Relaxed structures from a DFT study of As on Ga's site near the interface of Al2O3 on In0.5Ga0.5As(110)

They can include metastable forms and reference structures, such as a clean host or a free molecule. Learned potentials proposed many of the starting structures, and made any amorphous part.

A periodic cell (Al60As55Ga29H4In24O90, charge -1, net moment 1 μB), relaxed in r2SCAN:
262
Lattice="11.849 0 0 0 12.4576 0 0.4713 -0.3127 30.4117" pbc="T T T"
As 1.709 3.785 0.195
As 1.803 7.824 0.297
As 1.615 12.076 0.3
As 7.765 3.669 0.549
Ga 3.247 5.724 0.522
As 9.004 5.784 0.48
Ga 8.951 9.932 0.522
Ga 9.17 1.576 0.578
Ga 2.825 10.033 0.764
As 7.7 12.066 0.765
Ga 2.749 1.712 0.872
H 8.469 12.043 2.073
In 6.221 7.92 2.261
In 0.323 3.761 2.405
In 0.191 7.883 2.382
As 10.468 5.766 2.535
As 10.423 9.945 2.527
In 0.206 12.008 2.508
As 10.532 1.696 2.612
As 4.438 1.775 2.649
In 6.093 3.803 2.586
As 4.548 5.897 2.599
As 4.466 9.901 2.575
In 5.853 12.083 2.691
As 7.66 7.945 4.503
Ga 9.047 1.705 4.629
As 1.76 3.83 4.618
As 7.699 3.788 4.647
Ga 3.165 5.892 4.64
Ga 9.045 5.882 4.6
As 1.728 7.925 4.552
Ga 9.03 10.009 4.59
As 1.756 12.092 4.639
Ga 3.088 1.743 4.724
Ga 3.093 9.998 4.657
As 7.631 12.094 4.654
In 0.136 7.984 6.636
In 6.096 7.973 6.632
As 10.397 1.747 6.718
In 0.134 3.841 6.674
In 6.087 3.828 6.725
As 4.487 5.906 6.719
As 10.382 5.912 6.692
As 4.482 10.044 6.71
As 10.383 10.062 6.669
In 0.146 12.128 6.702
As 4.476 1.755 6.774
In 6.075 12.134 6.763
As 1.72 8.019 8.73
As 7.669 8.021 8.745
Ga 3.074 1.802 8.822
Ga 9.042 1.789 8.811
As 1.705 3.873 8.783
As 7.674 3.861 8.814
Ga 3.089 5.943 8.761
Ga 9.033 5.947 8.786
Ga 3.099 10.088 8.773
Ga 9.034 10.099 8.751
As 1.728 12.167 8.794
As 7.669 12.175 8.834
As 4.476 5.971 10.801
In 6.069 8.048 10.835
In 11.981 8.061 10.821
As 4.478 10.125 10.83
As 10.366 10.137 10.828
As 4.429 1.832 10.898
As 10.371 1.821 10.918
In 6.055 3.883 10.885
In 11.981 3.893 10.894
As 10.378 5.975 10.877
In 6.037 12.231 10.898
In 11.989 12.206 10.887
Ga 8.912 10.214 12.841
Ga 3.133 6.015 12.86
Ga 8.958 5.99 12.929
As 1.76 8.091 12.871
As 7.616 8.082 12.948
Ga 3.163 10.159 12.926
Ga 3.115 1.865 13.014
Ga 8.984 1.853 13.009
As 1.764 3.949 12.955
As 7.592 3.927 13.008
As 1.776 12.218 12.952
As 7.555 12.277 13.02
In 11.822 8.129 14.788
As 10.277 10.202 14.837
In 11.908 12.23 14.928
As 10.483 1.919 15.013
As 10.336 6.001 14.971
As 4.396 6.068 14.973
As 4.514 10.223 15.02
As 4.471 1.909 15.138
In 12.038 4 15.051
In 6.045 8.106 15.076
In 6.028 3.993 15.152
In 6.196 -0.126 15.33
Ga 2.591 6.36 16.651
Ga 2.771 9.974 16.749
Ga 8.953 10.285 16.917
Ga 2.851 2.012 17.013
As 7.942 3.815 17.017
As 1.72 12.267 16.967
Ga 8.995 6.036 17.068
As 1.093 8.219 17.054
As 7.596 8.096 17.22
As 1.511 4.198 17.307
As 7.808 -0.04 17.412
Ga 9.629 1.763 17.36
O 3.579 6.757 18.243
H 3.5 9.561 18.185
H 7.168 3.875 18.318
O 10.347 10.117 18.312
O 10.812 2.95 18.464
O 3.435 1.565 18.917
O 9.953 5.657 18.867
O 10.489 0.617 18.988
O 5.019 4.236 19.116
Al 11.33 4.566 19.131
Al 10.996 11.471 19.237
Al 2.13 0.25 19.316
Al 3.864 5.494 19.405
Al 3.858 8.114 19.365
O 5.275 9.203 19.558
Al 7.066 8.593 19.683
Al 9.749 9.25 19.759
O 8.076 10.023 19.769
O 0.806 11.335 19.777
O 8.782 7.801 19.888
Al 11.167 1.962 19.964
Al 4.049 2.861 19.965
O 6.31 11.728 20.093
O 1.123 1.518 20.243
O 2.803 4.276 20.168
O 3.245 11.366 20.198
O 0.654 5.81 20.317
Al 9.013 6.174 20.29
O 2.261 8.489 20.271
O 5.97 2.464 20.415
Al 6.263 4.186 20.393
O 4.567 6.777 20.427
Al 4.923 10.744 20.353
O 7.361 5.55 20.54
Al 1.901 10.22 20.544
O 11.278 8.71 20.661
Al 6.341 0.837 20.779
O 10.887 3.726 20.756
Al 0.751 7.522 20.821
O 10.098 10.909 20.806
Al 8.133 11.336 20.88
O 8.066 0.68 21.159
Al 1.67 4.793 21.424
O 6.74 8.125 21.463
Al 5.908 6.527 21.593
O 10.688 1.291 21.664
O 3.572 2.363 21.665
Al 1.886 1.984 21.756
O 5.395 4.702 21.856
O 9.83 6.073 21.906
O 5.196 0.574 22.037
Al 11.181 10.068 22.028
O 5.002 10.307 22.092
O 1.19 10.11 22.159
Al 9.052 1.535 22.281
Al 10.195 4.341 22.276
O 1.146 3.397 22.459
O 7.796 10.695 22.524
O 2.637 5.625 22.62
O 0.552 7.205 22.6
Al 6.507 9.448 22.631
O 8.763 3.256 22.673
O 1.493 0.658 22.893
Al 11.553 0.54 23.001
Al 4.846 2.14 22.998
Al 10.662 7.246 23.11
O 5.195 6.727 23.189
Al 4.715 11.74 23.163
Al 4.279 5.192 23.298
O 10.475 8.997 23.274
O 11.055 11.394 23.332
O 11.107 4.505 23.746
Al 1.943 9.812 23.729
O 9.018 0.644 23.808
O 2.845 8.326 23.789
O 6.454 2.072 23.898
Al 1.901 6.743 23.87
O 4.327 3.599 24.045
O 4.106 0.884 24.147
O 3.219 11.027 24.077
O 6.153 11.775 24.145
Al 7.654 3.337 24.204
O 6.096 8.859 24.22
Al 7.902 11.685 24.191
O 11.346 1.729 24.285
Al 0.519 3.24 24.272
Al 2.361 0.826 24.444
Al 4.457 7.78 24.388
O 10.029 6.768 24.689
Al 10.711 10.221 24.679
O 7.043 4.793 24.799
O 2.108 2.493 24.88
O 3.51 6.183 24.87
O 0.685 9.93 24.944
O 8.893 10.463 25.013
Al 9.828 1.471 25.216
O 0.821 6.411 25.168
Al 5.814 0.712 25.285
Al 11.232 5.456 25.344
O 8.946 2.989 25.446
Al 3.705 3.059 25.605
O 7.527 0.382 25.866
O 12.013 3.913 25.905
Al 6.467 8.582 25.929
Al 3.349 11.223 25.877
O 2.127 0.042 25.978
O 4.735 8.26 26.126
Al 9.184 7.032 26.214
O 7.426 7.103 26.157
O 4.921 11.68 26.324
O 4.926 1.954 26.359
Al 6.703 5.439 26.357
O 10.773 10.469 26.546
Al 3.543 5.84 26.631
O 2.6 9.929 26.741
O 10.311 1.038 26.802
O 2.894 4.158 26.755
Al 0.765 10.13 26.777
Al 8.881 10.184 26.794
O 10.042 5.603 26.876
O 7.051 9.901 26.924
O 5.158 5.534 26.971
Al 8.948 3.518 27.153
O 9.444 8.464 27.196
Al 1.247 3.809 27.291
Al 3.671 8.71 27.491
Al 7.86 0.46 27.591
O 7.584 4.538 27.646
O 2.799 7.136 27.619
Al 1.783 0.509 27.726
O 0.544 8.629 27.694
Al 5.719 10.875 27.713
O 0.929 2.096 27.808
O 0.601 11.644 27.889
O 8.072 2.145 28.007
O 8.907 11.545 27.956
Al 4.913 1.327 28.096
Al 11.044 1.892 28.139
O 10.39 3.524 28.233
O 0.752 5.252 28.198
O 6.253 0.025 28.309
O 3.355 0.675 28.362
Al 10.769 8.577 28.393
Al 10.687 11.604 28.401
Al 1.154 7.065 28.467
O 4.687 9.709 28.486
Al 10.815 5.314 28.595
Al 6.966 3.314 28.871
O 11.169 7.02 29.043
O 5.429 2.642 29.06
O 10.675 0.726 29.407
O 10.549 10.03 29.356
H 4.753 5.51 29.766
As 7.947 7.756 30.364

A periodic cell (Al60As55Ga29H4In24O90, charge -2), relaxed in r2SCAN:
262
Lattice="11.849 0 0 0 12.4576 0 0.4713 -0.3127 30.4117" pbc="T T T"
As 1.716 3.778 0.2
As 1.796 7.824 0.3
As 1.641 12.086 0.327
As 7.72 3.787 0.479
Ga 3.245 5.727 0.54
As 9.155 5.794 0.478
Ga 9.115 1.63 0.584
Ga 8.981 9.812 0.557
Ga 2.817 10.022 0.827
As 7.731 12.011 0.766
Ga 2.762 1.727 0.942
H 8.526 11.986 2.055
In 6.252 7.852 2.281
In 0.283 3.794 2.388
In 0.206 7.88 2.406
In 0.208 12.036 2.528
As 10.502 1.718 2.605
In 6.119 3.822 2.58
As 4.53 5.882 2.631
As 4.518 9.876 2.584
As 10.447 9.942 2.555
As 4.488 1.765 2.675
In 5.885 12.066 2.684
As 11.155 5.819 3.606
As 7.658 7.942 4.544
Ga 9.045 1.721 4.649
As 1.825 3.74 4.609
As 1.809 7.995 4.571
Ga 9.037 9.998 4.617
As 1.808 12.086 4.647
As 7.698 3.8 4.667
Ga 3.129 5.878 4.667
Ga 9.045 5.891 4.712
Ga 3.177 10.006 4.712
As 7.652 12.094 4.662
Ga 3.167 1.72 4.784
In 0.144 3.888 6.616
In 0.147 7.932 6.6
As 10.423 1.762 6.722
In 6.096 3.833 6.748
As 4.488 5.903 6.739
In 6.098 7.97 6.671
As 10.41 10.043 6.684
In 0.162 12.127 6.689
As 4.535 1.728 6.838
As 4.533 10.073 6.77
In 6.145 12.132 6.803
As 10.343 5.911 6.863
As 1.723 8.017 8.728
Ga 3.078 1.803 8.838
Ga 9.067 1.801 8.818
As 1.704 3.871 8.77
Ga 3.091 5.939 8.774
As 7.674 8.017 8.792
Ga 3.099 10.088 8.791
Ga 9.058 10.081 8.764
As 1.731 12.168 8.802
As 7.68 3.861 8.852
Ga 9.045 5.947 8.918
As 7.723 12.173 8.872
As 4.481 5.968 10.818
In 12 8.053 10.825
As 10.383 10.125 10.848
As 4.43 1.823 10.922
As 10.385 1.825 10.935
In 6.053 3.872 10.901
In 12 3.892 10.891
In 6.062 8.053 10.854
As 4.476 10.131 10.855
In 6.047 12.229 10.898
In 11.992 12.204 10.888
As 10.396 5.972 10.979
Ga 8.915 10.207 12.844
Ga 3.14 6.009 12.869
As 1.77 8.088 12.886
Ga 3.164 10.16 12.942
Ga 3.118 1.856 13.027
Ga 8.987 1.853 13.013
As 1.773 3.943 12.965
As 7.591 3.923 13.031
Ga 8.96 5.986 12.987
As 7.616 8.078 12.969
As 1.774 12.215 12.962
As 7.56 12.274 13.028
In 11.824 8.125 14.791
As 10.275 10.195 14.843
In 11.904 12.224 14.927
As 10.485 1.916 15.019
As 10.343 5.996 15.014
As 4.398 6.062 14.985
As 4.514 10.222 15.037
In 12.044 3.993 15.052
In 6.04 8.103 15.084
As 4.472 1.901 15.152
In 6.025 3.984 15.167
In 6.199 -0.131 15.331
Ga 2.588 6.358 16.65
Ga 2.767 9.974 16.756
Ga 8.946 10.279 16.913
Ga 2.85 2.009 17.015
As 7.938 3.808 17.036
As 1.715 12.267 16.968
Ga 8.994 6.03 17.087
As 1.091 8.216 17.06
As 7.59 8.086 17.227
As 1.512 4.194 17.31
As 7.808 -0.043 17.413
Ga 9.624 1.762 17.354
O 3.578 6.757 18.241
H 3.488 9.562 18.197
O 10.342 10.115 18.305
H 7.184 3.851 18.35
O 10.809 2.953 18.461
O 3.431 1.562 18.919
O 9.948 5.656 18.876
O 10.487 0.619 18.978
O 5.011 4.236 19.113
Al 11.328 4.567 19.13
Al 10.989 11.471 19.226
Al 2.124 0.25 19.312
Al 3.856 5.493 19.403
Al 3.853 8.113 19.362
O 5.27 9.199 19.554
Al 7.06 8.588 19.681
Al 9.742 9.251 19.751
O 8.067 10.02 19.757
O 0.797 11.335 19.773
O 8.779 7.802 19.898
Al 11.163 1.963 19.956
Al 4.041 2.861 19.964
O 6.297 11.726 20.083
O 1.116 1.519 20.238
O 2.795 4.275 20.164
O 3.235 11.364 20.19
O 0.647 5.807 20.304
Al 9.004 6.173 20.294
O 2.256 8.485 20.265
Al 4.913 10.741 20.345
O 5.958 2.463 20.412
Al 6.255 4.185 20.389
O 4.559 6.776 20.427
O 7.351 5.55 20.54
Al 1.892 10.216 20.53
O 11.278 8.714 20.642
Al 6.326 0.834 20.771
O 10.887 3.724 20.754
Al 0.744 7.52 20.806
O 10.088 10.907 20.793
Al 8.12 11.334 20.865
O 8.053 0.679 21.142
Al 1.659 4.792 21.418
O 6.729 8.122 21.461
Al 5.898 6.524 21.594
O 10.678 1.288 21.65
O 3.559 2.366 21.663
Al 1.873 1.984 21.754
O 5.384 4.699 21.852
O 9.825 6.068 21.902
O 5.175 0.57 22.023
Al 11.178 10.067 22.011
O 1.186 10.109 22.144
O 4.987 10.304 22.082
Al 9.04 1.533 22.262
Al 10.187 4.336 22.27
O 1.135 3.398 22.455
O 7.783 10.693 22.507
O 8.749 3.253 22.649
O 2.628 5.623 22.609
O 0.544 7.201 22.582
Al 6.494 9.45 22.624
O 1.478 0.655 22.883
Al 11.538 0.538 22.992
Al 4.828 2.136 22.994
Al 10.659 7.24 23.105
O 5.183 6.722 23.188
Al 4.699 11.737 23.154
Al 4.267 5.187 23.296
O 10.47 8.991 23.251
O 11.045 11.39 23.314
O 11.09 4.502 23.742
Al 1.942 9.81 23.712
O 9.005 0.643 23.786
O 2.837 8.322 23.769
O 6.439 2.068 23.882
Al 1.889 6.741 23.858
O 4.308 3.594 24.043
O 4.087 0.875 24.134
O 3.214 11.021 24.07
O 6.143 11.776 24.124
Al 7.634 3.34 24.177
O 6.078 8.861 24.211
Al 7.891 11.685 24.179
O 11.33 1.73 24.272
Al 0.506 3.24 24.271
Al 2.343 0.82 24.438
Al 4.442 7.776 24.382
O 7.018 4.806 24.738
O 10.009 6.774 24.676
Al 10.704 10.206 24.656
O 2.094 2.486 24.871
O 3.484 6.18 24.86
O 0.686 9.928 24.919
O 8.881 10.46 24.988
O 0.795 6.418 25.144
Al 9.805 1.477 25.193
Al 5.802 0.702 25.276
Al 11.213 5.457 25.345
O 8.916 2.992 25.419
Al 3.685 3.059 25.608
O 7.519 0.369 25.849
O 12.006 3.916 25.896
Al 6.452 8.581 25.92
Al 3.332 11.225 25.875
O 2.086 0.024 25.961
O 7.405 7.097 26.135
O 4.72 8.252 26.116
Al 9.163 7.03 26.204
O 4.91 1.944 26.342
Al 6.682 5.429 26.309
O 4.914 11.674 26.3
O 10.764 10.419 26.5
Al 3.515 5.83 26.623
O 2.586 9.931 26.738
O 10.265 1.052 26.782
O 2.861 4.152 26.754
Al 0.745 10.127 26.756
Al 8.889 10.182 26.77
O 5.135 5.505 26.921
O 10.025 5.608 26.854
O 7.052 9.902 26.903
Al 8.925 3.494 27.138
O 9.416 8.457 27.192
Al 1.212 3.808 27.306
Al 3.654 8.704 27.485
Al 7.865 0.449 27.575
O 7.547 4.513 27.584
O 2.783 7.127 27.613
Al 1.751 0.492 27.719
O 0.544 8.627 27.672
Al 5.715 10.869 27.689
O 0.905 2.081 27.798
O 8.921 11.534 27.947
O 0.553 11.636 27.89
O 8.04 2.135 27.994
Al 4.892 1.302 28.078
Al 11.017 1.881 28.12
O 10.375 3.51 28.191
O 0.711 5.249 28.203
O 6.25 0.013 28.287
O 3.34 0.623 28.311
Al 10.767 8.579 28.358
Al 1.132 7.057 28.469
O 4.696 9.695 28.457
Al 10.67 11.595 28.497
Al 10.743 5.326 28.604
Al 6.919 3.315 28.833
O 5.388 2.629 29.03
O 11.169 7.04 29.023
O 10.644 0.741 29.413
O 10.541 9.999 29.371
H 4.758 5.51 29.787
As 8.077 7.459 30.384

A periodic cell (Al60As55Ga29H4In24O90, charge -2), relaxed in r2SCAN:
262
Lattice="11.849 0 0 0 12.4576 0 0.4713 -0.3127 30.4117" pbc="T T T"
As 1.726 3.796 0.273
As 1.826 7.836 0.302
As 1.64 12.106 0.33
As 7.698 3.732 0.533
As 9.916 4.676 0.474
Ga 8.81 9.852 0.548
Ga 3.266 5.728 0.572
Ga 9.106 1.687 0.656
Ga 2.845 10.047 0.801
As 7.739 12.087 0.798
Ga 2.771 1.739 0.949
H 8.556 12.062 2.072
In 6.302 7.911 2.154
In 0.176 7.92 2.352
In 0.352 3.762 2.516
As 10.387 9.95 2.525
In 0.174 12.009 2.514
In 6.081 3.867 2.637
As 10.505 5.782 2.594
As 4.556 5.959 2.649
As 4.489 9.88 2.609
As 10.527 1.713 2.667
As 4.484 1.778 2.693
In 5.882 12.063 2.669
As 7.647 7.951 4.495
Ga 9.014 5.884 4.613
As 1.713 7.937 4.55
Ga 9.045 9.994 4.605
As 1.754 12.106 4.644
Ga 9.056 1.672 4.66
As 1.82 3.821 4.696
As 7.712 3.77 4.673
Ga 3.166 5.919 4.671
Ga 3.092 10.011 4.651
As 7.632 12.075 4.671
Ga 3.123 1.733 4.759
In 0.137 7.989 6.636
In 6.105 7.986 6.627
In 0.14 3.841 6.695
In 6.085 3.832 6.732
As 4.496 5.92 6.747
As 10.386 5.913 6.697
As 4.473 10.045 6.721
As 10.391 10.068 6.694
In 0.154 12.134 6.707
As 4.498 1.744 6.812
As 10.401 1.749 6.752
In 6.086 12.117 6.773
As 1.721 8.016 8.737
Ga 3.08 1.8 8.839
Ga 9.043 1.788 8.829
As 1.711 3.873 8.808
As 7.678 3.864 8.825
Ga 3.094 5.943 8.775
Ga 9.038 5.95 8.786
As 7.675 8.025 8.751
Ga 3.101 10.085 8.779
Ga 9.045 10.099 8.765
As 1.734 12.167 8.807
As 7.676 12.171 8.851
As 4.482 5.972 10.816
In 6.077 8.047 10.835
In 11.986 8.058 10.824
As 4.482 10.122 10.839
As 10.375 10.135 10.844
As 4.436 1.831 10.917
As 10.373 1.82 10.937
In 6.061 3.883 10.89
In 11.983 3.892 10.907
As 10.381 5.974 10.885
In 6.04 12.228 10.903
In 11.993 12.207 10.892
Ga 8.918 10.213 12.846
Ga 3.138 6.013 12.867
Ga 8.963 5.989 12.933
As 1.764 8.088 12.877
Ga 3.168 10.156 12.929
Ga 8.986 1.85 13.019
Ga 3.121 1.863 13.024
As 1.768 3.947 12.967
As 7.597 3.925 13.017
As 7.621 8.081 12.953
As 1.782 12.216 12.958
As 7.558 12.274 13.028
In 11.825 8.126 14.79
As 10.281 10.199 14.841
In 11.914 12.226 14.93
As 10.488 1.915 15.021
As 10.34 5.998 14.976
As 4.401 6.065 14.979
As 4.518 10.22 15.023
As 4.476 1.907 15.147
In 12.042 3.997 15.057
In 6.048 8.102 15.075
In 6.033 3.991 15.157
In 6.199 -0.129 15.333
Ga 2.594 6.353 16.651
Ga 2.777 9.97 16.749
Ga 8.948 10.283 16.912
Ga 2.856 2.01 17.017
As 7.946 3.809 17.023
As 1.728 12.265 16.965
Ga 8.999 6.032 17.07
As 1.099 8.214 17.055
As 7.597 8.089 17.219
As 1.515 4.193 17.31
As 7.808 -0.042 17.413
Ga 9.633 1.758 17.361
O 3.587 6.748 18.238
H 3.508 9.556 18.179
H 7.176 3.868 18.325
O 10.347 10.117 18.297
O 10.814 2.952 18.464
O 3.432 1.562 18.918
O 9.956 5.657 18.865
O 10.493 0.618 18.976
O 5.023 4.227 19.118
Al 11.334 4.567 19.136
Al 10.993 11.469 19.225
Al 2.127 0.248 19.316
Al 3.869 5.486 19.404
Al 3.863 8.106 19.36
O 5.274 9.198 19.554
Al 7.066 8.588 19.681
Al 9.749 9.248 19.745
O 8.073 10.019 19.749
O 0.802 11.331 19.767
O 8.784 7.8 19.886
Al 11.165 1.962 19.963
Al 4.046 2.856 19.97
O 6.3 11.721 20.088
O 1.118 1.515 20.244
O 2.805 4.273 20.166
O 3.24 11.357 20.184
O 0.657 5.8 20.302
Al 9.012 6.171 20.287
O 2.265 8.48 20.254
O 5.957 2.454 20.422
Al 6.264 4.176 20.4
O 4.572 6.771 20.422
Al 4.916 10.736 20.356
O 7.361 5.543 20.533
Al 1.898 10.21 20.525
O 11.292 8.714 20.623
Al 6.323 0.825 20.788
O 10.887 3.723 20.756
Al 0.752 7.516 20.8
O 10.094 10.903 20.785
Al 8.121 11.33 20.864
O 8.054 0.675 21.142
Al 1.673 4.791 21.425
O 6.739 8.12 21.457
Al 5.907 6.522 21.594
O 10.675 1.288 21.653
O 3.558 2.357 21.664
Al 1.873 1.979 21.763
O 5.4 4.699 21.859
O 9.832 6.068 21.896
O 5.162 0.552 22.029
Al 11.19 10.064 22
O 1.198 10.101 22.139
O 4.987 10.293 22.092
Al 9.034 1.532 22.266
Al 10.187 4.337 22.275
O 1.138 3.398 22.458
O 7.781 10.691 22.503
O 8.742 3.256 22.641
O 2.648 5.619 22.614
O 0.558 7.198 22.574
Al 6.5 9.441 22.629
O 1.474 0.653 22.893
Al 11.533 0.534 22.997
Al 4.824 2.121 23
Al 10.67 7.235 23.104
O 5.193 6.729 23.183
O 10.468 8.985 23.222
Al 4.696 11.724 23.17
Al 4.289 5.187 23.312
O 11.051 11.381 23.304
O 11.09 4.509 23.747
Al 1.948 9.797 23.714
O 9.005 0.629 23.785
O 2.861 8.319 23.765
O 6.439 2.061 23.865
Al 1.913 6.743 23.854
O 4.308 3.584 24.04
O 4.085 0.871 24.149
O 3.207 11.021 24.086
O 6.143 11.768 24.134
Al 7.608 3.353 24.16
O 6.096 8.856 24.219
Al 7.892 11.67 24.185
O 11.322 1.731 24.275
Al 0.505 3.241 24.272
Al 4.466 7.78 24.391
Al 2.338 0.803 24.452
Al 10.701 10.187 24.635
O 6.978 4.81 24.736
O 10.024 6.793 24.681
O 2.092 2.473 24.881
O 3.518 6.178 24.87
O 0.688 9.89 24.909
O 8.866 10.431 24.981
O 0.821 6.425 25.136
Al 9.789 1.481 25.185
Al 5.801 0.68 25.299
O 8.885 2.992 25.391
Al 11.235 5.48 25.356
Al 3.694 3.036 25.602
O 7.524 0.363 25.863
O 12.025 3.928 25.892
Al 6.476 8.593 25.934
Al 3.317 11.211 25.9
O 2.077 0.016 25.982
O 7.443 7.111 26.137
O 4.734 8.274 26.124
Al 9.206 7.07 26.23
Al 6.709 5.449 26.317
O 4.905 11.663 26.314
O 4.926 1.939 26.353
O 10.765 10.416 26.439
Al 3.547 5.832 26.636
O 10.215 1.144 26.8
O 2.901 4.144 26.751
O 2.553 9.918 26.753
Al 0.702 10.101 26.764
Al 8.925 10.19 26.782
O 10.114 5.691 26.879
O 7.066 9.921 26.913
O 5.171 5.547 26.963
Al 8.9 3.399 27.124
Al 1.246 3.802 27.284
O 9.434 8.477 27.252
Al 3.651 8.708 27.489
Al 7.872 0.434 27.595
O 7.588 4.507 27.571
O 2.788 7.131 27.611
Al 1.739 0.486 27.741
O 0.496 8.62 27.726
Al 5.719 10.859 27.709
O 0.907 2.091 27.813
O 0.515 11.642 27.908
O 8.005 2.121 28.028
O 8.965 11.547 27.959
Al 4.901 1.31 28.096
O 10.356 3.53 28.138
Al 11.019 1.9 28.15
O 0.768 5.247 28.182
O 6.25 0.009 28.299
O 3.336 0.651 28.318
Al 1.142 7.059 28.482
Al 10.734 8.538 28.488
O 4.66 9.718 28.47
Al 10.821 5.315 28.583
Al 10.675 11.604 28.627
Al 6.922 3.352 28.84
O 5.402 2.643 29.049
O 11.182 6.986 29.107
O 10.545 10.006 29.438
O 10.643 0.777 29.458
H 4.774 5.508 29.815
As 7.892 7.754 30.287
